| Compound | System | Theory | Remark | ⁷¹Ga NMR quadrupolar coupling parameter C_Q [MHz] | Asymmetry parameter η of the electric field gradient tensor |
|---|---|---|---|---|---|
| amorphous InGaZnO4 | Ga atom (bonded to 5 O; 2.33 Å from the defect) at interstitial H (charge -1; as a hydroxyl; nearest metals Zn at 2.3 Å, Ga at 2.3 Å, In at 2.6 Å, Ga at 2.7 Å and Ga at 3.2 Å) | r²SCAN | such values missed their lab check; a learned potential made the glass; it may ionize in a larger cell; metals trap two of the electrons, and in HSE06 such forms are almost never as stable as charge +1; includes a lasting rearrangement of the glass; the sign means little, as η is near 1 | -15.6 | 1 |